First-principles data

DFT-PBE run on AlTa (space group Pm-3m, no. 221) (remark: doubtful: it includes the strain energy of another functional's geometry) finished: total-energy difference E − E_C2/m = 203.3 meV per atom
DFT (LDA) run on TiO (space group P-6m2) (remark: doubtful: it includes the strain energy of another functional's geometry) finished: total-energy difference E − E_C2/m = 11.55 meV per atom
MACE-MPA-0 (machine-learned potential) run on Nb2S5 (space group C2) finished: total-energy difference E − E_C2/m = -73.71 meV per atom
DFT (r2SCAN) run on bridgmanite (MgSiO3) (remark: doubtful: it includes the strain energy of another functional's geometry) finished: total-energy difference E − E_C2/m = -54.54 meV per atom
MACE-MPA-0 (machine-learned potential) run on Mn2P2O7 (space group C2/m, no. 12), starting from the C2 structure (remark: not the ground state) finished: total-energy difference E − E_C2/m = 0.00 meV per atom
SCAN run on BiSe2 (space group Pa-3) (remark: doubtful: it includes the strain energy of another functional's geometry) finished: total-energy difference E − E_C2/m = 216.8 meV per atom
DFT (r2SCAN) run on NbTiN2 (space group P4/mmm, no. 123) (remark: doubtful: it includes the strain energy of another functional's geometry) finished: total-energy difference E − E_C2/m = 27.19 meV per atom
SCAN run on ordered Hf0.5Zr0.5O2 (space group Cmmm, no. 65) (remark: doubtful: it includes the strain energy of another functional's geometry) finished: total-energy difference E − E_C2/m = 10.76 meV per atom
PET-MAD-S 1.6 (machine-learned potential) run on trigonal Se (space group P3_221, no. 154) (remark: doubtful: it includes the strain energy of another functional's geometry) finished: total-energy difference E − E_C2/m = -196.3 meV per atom
SevenNet-0 (machine-learned potential) run on CuTi (space group P4/mmm, no. 123) finished: total-energy difference E − E_C2/m = -13.61 meV per atom
SCAN run on VO2 (space group Pnma) (remark: doubtful: it includes the strain energy of another functional's geometry) finished: total-energy difference E − E_C2/m = 43.27 meV per atom
rVV10 run on Te (space group P3_121, no. 152) (remark: doubtful) finished: total-energy difference E − E_C2/m = -40.72 meV per atom
PET-OMAD-S (machine-learned potential) run on alpha-Bi2Pd (space group C2/m), started as P-1 (remark: doubtful: it includes the strain energy of another functional's geometry) finished: total-energy difference E − E_C2/m = 0.71 meV per atom
r²SCAN+D3(BJ) run on rock-salt InSe (space group Fm-3m, no. 225) (remark: doubtful: it includes the strain energy of another functional's geometry) finished: total-energy difference E − E_C2/m = 84.76 meV per atom
DFT-PBEsol run on perovskite SnCdO3 finished: total-energy difference E − E_C2/m = -80.85 meV per atom
DFT-PBEsol run on ilmenite-type ZnSiO3 (space group R-3) (remark: doubtful: it includes the strain energy of another functional's geometry) finished: total-energy difference E − E_C2/m = -82.61 meV per atom
rev-vdW-DF2 run on cubic double perovskite BiBaO3 (remark: doubtful: it includes the strain energy of another functional's geometry) finished: total-energy difference E − E_C2/m = 31.21 meV per atom
DFT-PBEsol run on Ti3NbO8 (space group P6_3mc, no. 186) finished: total-energy difference E − E_C2/m = 69.49 meV per atom
rigid-ion Morse (force field) run on Gd2O3 (space group P-4m2, no. 115) finished: total-energy difference E − E_C2/m = 312.9 meV per atom
SCAN run on CuLiO2 (space group R-3m, no. 166) (remark: not the ground state; doubtful: it includes the strain energy of another functional's geometry) finished: total-energy difference E − E_C2/m = -26.35 meV per atom
DFT (r2SCAN) run on β-LiAsSe2 (remark: doubtful: it includes the strain energy of another functional's geometry) finished: total-energy difference E − E_C2/m = -16.88 meV per atom
DFT (LDA) run on BiS2 (space group Pa-3, no. 205) (remark: doubtful: it includes the strain energy of another functional's geometry) finished: total-energy difference E − E_C2/m = 290.1 meV per atom
DFT-PBE run on In3Au (space group I4/mmm, no. 139) (remark: doubtful: it includes the strain energy of another functional's geometry) finished: total-energy difference E − E_C2/m = 58.41 meV per atom
MACE-MPA-0 (machine-learned potential) run on ilmenite-type NbLiO3 (space group R-3, no. 148) finished: total-energy difference E − E_C2/m = -31.80 meV per atom